Computed values

* Al on Si's site near the interface of SiO2 on the polar faces of Al0.25Ga0.75N, 1.7 Å into the amorphous SiO2 from interface 1, the metal face, (0001), of Al0.25Ga0.75N against SiO2, at a site bonded to 4 O: HSE06 hybrid DFT (remark: one site in one model; involves a charge at which the stack's own anions bond to each other; this method missed its lab check; includes rebonding) vertical transition level relative to the valence band maximum of Al₀.₂₅Ga₀.₇₅N, q = +1 → 0 3.98 eV, relaxation energy after the vertical transition from charge +1 to 0 3.34 eV, 1D configuration coordinate offset ΔQ, charge states +1/0 4.3 amu^½ Å